First-principles data

La3SbTe2 (space group Immm)
functional: r2SCAN, intrinsic part, bands filled at 300 K
σ_SH (r2SCAN, spin ∥ spin current): 13 ħ/e S/cm
spin Hall conductivity (r2SCAN): -49 ħ/e S/cm

Al₃CHf₃ (space group Fd-3m)
functional: r2SCAN, intrinsic part, bands filled at 300 K
σ_SH (r2SCAN, spin ∥ spin current): 0 ħ/e S/cm
spin Hall conductivity (r2SCAN): -842 ħ/e S/cm

PaUTi (space group P6/mmm)
functional: r2SCAN, intrinsic part, bands filled at 300 K
σ_SH (r2SCAN, spin ∥ spin current): 486 ħ/e S/cm
spin Hall conductivity (r2SCAN): 34 ħ/e S/cm

orthorhombic platinum monosilicide (space group Pnma)
functional: r2SCAN, intrinsic part, bands filled at 300 K
σ_SH (r2SCAN, spin ∥ spin current): 88 ħ/e S/cm
spin Hall conductivity (r2SCAN): 97 ħ/e S/cm

GaHfTe (space group P4/nmm)
functional: r2SCAN, intrinsic part, bands filled at 300 K
σ_SH (r2SCAN, spin ∥ spin current): 4 ħ/e S/cm
spin Hall conductivity (r2SCAN): -172 ħ/e S/cm

C₃Nb₄Si MAX phase
functional: r2SCAN, intrinsic part, bands filled at 300 K
σ_SH (r2SCAN, spin ∥ spin current): 32 ħ/e S/cm
spin Hall conductivity (r2SCAN): -92 ħ/e S/cm

zirconium silicon telluride (space group P4/nmm)
functional: r2SCAN, intrinsic part, bands filled at 300 K
σ_SH (r2SCAN, spin ∥ spin current): 22 ħ/e S/cm
spin Hall conductivity (r2SCAN): -212 ħ/e S/cm

In₂Pt₃Sb (space group P2₁2₁2₁)
functional: r2SCAN, intrinsic part, bands filled at 300 K
σ_SH (r2SCAN, spin ∥ spin current): 176 ħ/e S/cm
spin Hall conductivity (r2SCAN): 475 ħ/e S/cm

LaBiTe (space group P4/nmm)
functional: r2SCAN, intrinsic part, bands filled at 300 K
σ_SH (r2SCAN, spin ∥ spin current): 106 ħ/e S/cm
spin Hall conductivity (r2SCAN): 259 ħ/e S/cm

BiHf (space group Cmcm)
functional: r2SCAN, intrinsic part, bands filled at 300 K
σ_SH (r2SCAN, spin ∥ spin current): 163 ħ/e S/cm
spin Hall conductivity (r2SCAN): -287 ħ/e S/cm

C₂Ga₅GeTa₁₀ (space group Pmma)
functional: r2SCAN, intrinsic part, bands filled at 300 K
σ_SH (r2SCAN, spin ∥ spin current): 44 ħ/e S/cm
spin Hall conductivity (r2SCAN): -1518 ħ/e S/cm